DFT results

Calculations on the aqueous [CrO2F(OH)] complex (tetrahedral coordination, spin singlet) with B3LYP-D4/C-PCM with no outer waters yield a bond length from Cr to F of 1.740 Å, a bond length from Cr to oxo of 1.559 Å and a bond length from Cr to hydroxide of 1.725 Å.